formula; symmetry; case; method; remark; ionization potential [eV]
BeZnSe2; Pmc2_1; (010) face, 19.8 Å film; r²SCAN; -; 5.89
Mg2Cd3S2Se3; Cm; (010) surface, 6.3 Å film; GGA-PBEsol; -; 5.90
K3CrH6; Fm-3m; (110) surface, 11.9 Å film; BLYP; -; 3.01
NaGeP; P6_3mc; (10-10) face, 12.5 Å film; r2SCAN+rVV10; -; 3.78
LaBiO3; P2_1/c; (010) face, 9.5 Å film; r²SCAN; -; 4.97
ordered GeSe0.5Te0.5; Cm; (010) face, 10.1 Å film; rev-vdW-DF2; -; 5.05
ordered Cd0.25Zn0.75Te; Cm; (010) face, 8.7 Å film; HISS+SOC; -; 5.83
lead sesquioxide; Pnma; (001) face, 11.7 Å film; WC; doubtful: the cells may differ in a second way, such as a distortion that only some of them made, so their differences needn't come from the stated change; 5.00
KIrF6; R-3m; (11-20) surface, 7.6 Å film; HISS; -; 9.65
Fr2ScAgCl6; Fm-3m; (110) surface, 7.3 Å film; r²SCAN; -; 6.96
ordered In0.25Al0.75P0.25As0.75; P3m1; (11-20) face, 6.1 Å film; N12; -; 5.15
ordered Mg0.25Zn0.75Se0.75Te0.25; P3m1; (11-20) face, 6.2 Å film; HISS; -; 6.43
MgGaAs; C2; (001) surface, 22.5 Å film; WC; -; 3.29
ordered AgTe0.5SSe0.5; Cmc2_1; (010) face, 12.6 Å film; optB88-vdW; -; 5.70
NaGaAs; C2/m; (001) face, 7.1 Å film; LAK; -; 3.23
KNaSmTaO5; P4/nmm; (100) face, 5.7 Å film; HSE06; -; 5.95
GaAl2N3; Cc; (010) face, 4.7 Å film; HSE06; -; 5.97
SrAs; Immm; (100) face, 13.7 Å film; r²SCAN; -; 2.88
AgCuF6; R-3; (10-10) surface, 6.1 Å film; HISS; -; 10.83
In4AlN2As3; R3m; (11-20) face, 7.8 Å film; BLYP; -; 4.64
barium hafnium sulfide; R-3c; (10-10) face, 6.1 Å film; HSE06; -; 6.30
ordered In0.25Ga0.75Se0.75S0.25; -; Zn on the Ga site (next to 1 In, 1 S and 2 Se) in a sheet, 1 in 12; r2SCAN+rVV10; doubtful; 5.91
Ga2Al3P5; C2; (100) surface, 12.9 Å film; HSE06; -; 5.52
Ba2SrSeO6; Fm-3m; (110) face, 5.9 Å film; HSE06; -; 5.06